Task: estimate the GW (G0W0 from HSE06) result for GaBN2 (#187).
Answer: calculated VBM–CBM gap 2.99 eV

Task: estimate the HSE06 hybrid DFT result for Sc2FeZn4Ge2 (#139) (spin-unpolarized).
Answer: calculated VBM–CBM gap 0.00 eV